First-principles data

With PBEsol, we obtain for In2MoO6 [I-42m] a lowest optical phonon frequency at Γ (imaginary shown as negative) of 76.95 1/cm.

With PET-OMAD-S (machine-learned potential), we obtain for Zn6LaSc [P4/mmm] a lowest optical phonon frequency at Γ (imaginary shown as negative) of 20.99 1/cm.

With PET-OMat-S (machine-learned potential), we obtain for Co3Pd2 [P-3m1] a lowest optical phonon frequency at Γ (imaginary shown as negative) of 31.52 1/cm.

Calculations on Ni9ZnGa2 [P4/mmm] with PET-OMat-S (machine-learned potential) yield a lowest optical phonon frequency at Γ (imaginary shown as negative) of 98.16 1/cm.

Calculations on ZrNiAuSi2 [I-4m2] with HSE06 yield a lowest optical phonon frequency at Γ (imaginary shown as negative) of 54.32 1/cm.

Calculations on Be2Ge2P3Bi [C2] with PBEsol yield a lowest optical phonon frequency at Γ (imaginary shown as negative) of 86.36 1/cm.

With PET-OMat-S (machine-learned potential), we obtain for Co2CrGaO6 [R3] a lowest optical phonon frequency at Γ (imaginary shown as negative) of 201.7 1/cm.

Calculations on Li4HgP2 [R-3m] with MACE-MPA-0 (machine-learned potential) yield a lowest optical phonon frequency at Γ (imaginary shown as negative) of 29.30 1/cm.